Computed values

DFT (PBEsol) gives Ti at the Ta-terminated Cu(111)/B1-TaN(111) coincidence interface (areal solute density 1/0.72 nm⁻², commensurate 13:9 surface cells, θ = 13.9°, ε(TaN) = -2.3%, -2.3%) (remark: not checked against measurements; an idealized interface, with no sites tried inside the TaN; the partner has distorted) an energy change on moving the solute from a substitutional site in bulk Cu to the most stable segregation site of -0.36 eV.
DFT (r2SCAN) gives Pd located at the Σ5 (001) twist grain boundary of fcc Cu (area per solute atom of 0.64 nm²) (remark: this method missed its lab check) an energy change on moving the solute from a substitutional site in bulk Cu to the most stable segregation site of -0.31 eV.
DFT (r2SCAN) predicts that Mo at the Cu(111)‖3C-SiC(111) coincidence interface, SiC being Si-terminated (on the most open Cu position, 1 solute per 0.72 nm², 13:9 surface-cell ratio, 13.9° in-plane rotation, SiC under -1.4% and -1.4% strain) (remark: not checked against measurements; an idealized interface, with no sites tried inside the SiC) has an E_seg vs. substitutional solute in bulk Cu (E_seg < 0: segregation favored) of -0.67 eV.
DFT (r2SCAN) predicts that As at the coincidence interface of Cu(111) with N-terminated TiN(111) (substituting on the most compressed Cu site, one solute atom per 0.66 nm², matched at 4:3 surface cells, rotated by 30°, TiN strained by -2.4% and -2.4%) (remark: not checked against measurements; an idealized interface, with no sites tried inside the TiN) has an E_seg vs. substitutional solute in bulk Cu (E_seg < 0: segregation favored) of 0.23 eV.
r2SCAN+rVV10 gives Ta impurity at the coincidence-matched Cu(111)/bilayer-graphene heterointerface (substituting for Cu 0.7 Å from the interface plane, one solute atom per 0.66 nm², matched at 12:13 surface cells, rotated by 16.1°, graphene strained by -1.5% and -1.5%) (remark: not checked against measurements; an idealized interface, with no sites tried inside the graphene) an E_seg vs. substitutional solute in bulk Cu (E_seg < 0: segregation favored) of -0.01 eV.
DFT (PBEsol) gives Ca solute at the Cu(111)∥bcc-Ta(110) CSL interface (one solute per 0.78 nm² of interface, lattice-matched at 14:10 surface cells with a 10.2° twist, mismatch strain of 3.1% and -2.7% taken up by Ta) (remark: not checked against measurements; an idealized interface, with no sites tried inside the Ta) an energy change on moving the solute from a substitutional site in bulk Cu to the most stable segregation site of -0.46 eV.
RPBE predicts that Ru at the coincidence interface of Cu(111) with O-terminated α-Al2O3(0001) (one solute atom per 0.72 nm², matched at 13:4 surface cells, rotated by 13.9°, Al2O3 strained by -4.2% and -4.2%) (remark: not checked against measurements; an idealized interface, with no sites tried inside the Al2O3; the host has moments that may be an artifact) has an energy change on moving the solute from a substitutional site in bulk Cu to the most stable segregation site of -0.84 eV.
DFT (r2SCAN) gives interfacial Cl at coincident Cu(111)/W(110) (most compressed Cu site substituted, 1.11 nm² of interface per solute atom, supercell of 10:8 surface unit cells, rotated 5.3°, strain on W -0.3% and -2.3%) (remark: not checked against measurements; an idealized interface, with no sites tried inside the W) an E_seg vs. substitutional solute in bulk Cu (E_seg < 0: segregation favored) of -0.05 eV.
r2SCAN+rVV10 predicts that Al at the coincidence interface of Cu(111) with two sheets of 2H-MoS2 (areal solute density 1/1.04 nm⁻², commensurate 19:12 surface cells, θ = 6.6°, ε(MoS2) = -0.2%, -0.2%) (remark: not checked against measurements; an idealized interface, with no sites tried inside the MoS2) has an energy change on moving the solute from a substitutional site in bulk Cu to the most stable segregation site of 0.06 eV.